DFT results

Within r2SCAN, of the electrons alone, at long wavelengths, WMoO6 (Pc) is found to have a Δn of 0.372 and a refraction index of 2.344. C4N4PbPt (P2/c) was studied in r2SCAN, of the electrons alone, where its Δn equals 0.134 and its refraction index equals 1.991. As2HeSe3 (Pmn2_1) was studied in r2SCAN, of the electrons alone, at long wavelengths, where its Δn equals 0.763 and its refraction index equals 2.610. Within HSE06, of the electrons alone, at long wavelengths, BaO3Te (P2_1/m) is found to have a Δn of 0.140 and a refraction index of 1.860. Within r2SCAN, of the electrons alone, at long wavelengths, KBF4 (F-43m) is found to have a Δn of 0.000 and a refraction index of 1.315. In the lab, KBF4 (Pnma) shows a size of the birefringence of 0.001. In the lab, KBF4 (avogadrite, Pnma) shows a refractive index of 1.3 (at 589 nm). NaCaSb (Pnma) was studied in r2SCAN, of the electrons alone, at long wavelengths, where its Δn equals 0.029 and its refraction index equals 2.893. Within r2SCAN, of the electrons alone, at long wavelengths, Cl6Pb4S (Imm2) is found to have a Δn of 0.086 and a refraction index of 2.288. PbRu(CN)4 (P21) was studied in r2SCAN, of the electrons alone, where its Δn equals 0.205 and its refraction index equals 1.917. TaB2PO8 (R3) was studied in r2SCAN, of the electrons alone, at long wavelengths, where its Δn equals 0.001 and its refraction index equals 1.539. Within r2SCAN, of the electrons alone, at long wavelengths, CsYHgSe3 (cesium yttrium mercury selenide) (Cmcm) is found to have a Δn of 0.436 and a refraction index of 2.370. Within r2SCAN, of the electrons alone, at long wavelengths, F2O4SSn2 (C2/c) is found to have a Δn of 0.083 and a refraction index of 1.876. Within r2SCAN, of the electrons alone, at long wavelengths, BrI3Tl2 (P4/mmm) is found to have a Δn of 0.983 and a refraction index of 2.500. Rb3Cd2Cl7 (rubidium cadmium chloride) (I4/mmm) was studied in r2SCAN, of the electrons alone, at long wavelengths, where its Δn equals 0.017 and its refraction index equals 1.680. Within r2SCAN, of the electrons alone, at long wavelengths, B2K3Nb3O12 (P31m) is found to have a Δn of 0.006 and a refraction index of 2.034. Within HSE06, of the electrons alone, at long wavelengths, CN3Sb (R-3c) is found to have a Δn of 0.406 and a refraction index of 2.539. Within r2SCAN, of the electrons alone, ZrCl3 (zirconium chloride) (C2/m) is found to have a Δn of 0.591 and a refraction index of 2.067. Ta2O3F4 (P4/m) was studied in HSE06, of the electrons alone, at long wavelengths, where its Δn equals 0.333 and its refraction index equals 1.662. Ba2LaO6Sb (R-3) was studied in HSE06, of the electrons alone, at long wavelengths, where its Δn equals 0.019 and its refraction index equals 1.960. Within r2SCAN, of the electrons alone, at long wavelengths, KNaLuF5 (potassium sodium lutetium fluoride) (C2/m) is found to have a Δn of 0.020 and a refraction index of 1.433. CaBe2P2 (calcium beryllium phosphide) (P-3m1) was studied in r2SCAN, of the electrons alone, at long wavelengths, where its Δn equals 0.083 and its refraction index equals 2.940. Ra2ZrSe4 (radium zirconium selenide) (Pnma) was studied in r2SCAN, of the electrons alone, at long wavelengths, where its Δn equals 0.106 and its refraction index equals 2.310. Within r2SCAN, of the electrons alone, C4O11Ta2 (Cmmm) is found to have a Δn of 0.193 and a refraction index of 1.794. Within r2SCAN, of the electrons alone, Cs2SrCl4 (cesium strontium chloride) (I-42d) is found to have a Δn of 0.020 and a refraction index of 1.654. Bi2MgTiO6 (bismuth magnesium titanium oxide) (R3) was studied in HSE06, of the electrons alone, at long wavelengths, where its Δn equals 0.089 and its refraction index equals 2.290. Bi2TiMoO8 (C2) was studied in HSE06, of the electrons alone, at long wavelengths, where its Δn equals 0.207 and its refraction index equals 2.403. AsGeSe (Pnna) was studied in r2SCAN, of the electrons alone, at long wavelengths, where its Δn equals 0.398 and its refraction index equals 2.953. Within r2SCAN, of the electrons alone, LiAlO2 (P4/nmm) is found to have a Δn of 0.019 and a refraction index of 1.627. In experiments on LiAlO2 (phase not stated), the refractive index is 1.6223 (at 589 nm, middle principal value). ISbSe (Pnma) was studied in r2SCAN, of the electrons alone, where its Δn equals 0.918 and its refraction index equals 3.128. Within r2SCAN, of the electrons alone, at long wavelengths, I2Pb3S2 (R-3m) is found to have a Δn of 0.425 and a refraction index of 2.984. Within r2SCAN, of the electrons alone, at long wavelengths, VO(AsO4) (P4/n) is found to have a Δn of 0.418 and a refraction index of 2.120. Within r2SCAN, of the electrons alone, at long wavelengths, HgGaBSe4 (Pc) is found to have a Δn of 0.064 and a refraction index of 2.807. LaBr4O2(ClO2) (P-1) was studied in r2SCAN, of the electrons alone, where its Δn equals 0.836 and its refraction index equals 2.076.